When KAgBr2 (P-3m1) is calculated with DFT (PBEsol), the harmonic average of the effective mass of holes over crystal directions is 1.003 m_0.
We ran vdW-DF-C09 on MoSSe (P-6m2) and found that its harmonic average of the effective mass of holes over crystal directions is 0.820 m_0.
We ran WC on Mg2CdZn3Se6 (P3m1) (under biaxial strain of -0.5% in the (11-20) plane) and found that its harmonic average of the effective mass of holes over crystal directions is 0.408 m_0, its energy relative to the unstrained structure is 0.313 meV atom⁻¹ and its average of the two in-plane principal stresses (tension taken as positive) is -0.400 GPa.
When LiBaBi (P-6m2) is calculated with MS2, the harmonic average of the effective mass of holes over crystal directions is 0.114 m_0.